Computed values

Rb₂WBr₆(20-1) surface in C2/m, outermost layer RbBr₃, subsurface W by r2SCAN+U+rVV10 -> E_surf 0.16 J/m^2
MgMn₅FeO₁₂ in P1 by r2SCAN+U+rVV10 -> monolayer thickness between outermost atomic centers 6.88 Å, layer strain upon isolation from the bulk 0.0 %, layer-to-layer distance in the crystal 9.32 Å, nearest atom-pair distance across the interlayer gap 2.91 Å